Calculated properties

According to r2SCAN+rVV10, the reaction O-Fe(acac)2* + H2O → O-Fe(OH)(acac)* + Hacac (co-reactant's ligand exchange; following O-H* + Fe(acac)3 → O-Fe(acac)2* + Hacac; the grafted Fe is bonded to one O of the surface) on SiO2(101) surface (α-cristobalite) bearing 4.9 OH/nm² as single silanols (1.63 nm² supercell) has a d(Fe–O) at the TS (bond formed) of 2.04 Å, a TS bond distance H-O, shorter of the two bonds formed in the reaction of 1.10 Å, a distance between H and O at the transition state, the longer of two bonds the reaction forms of 1.16 Å, a TS bond length of the shorter of the two O–H bonds that are cleaved of 1.28 Å, a TS bond length of the longer of the two O–H bonds that are cleaved of 1.33 Å and a TS bond length of the shorter of the two Fe–O bonds that are cleaved of 2.03 Å.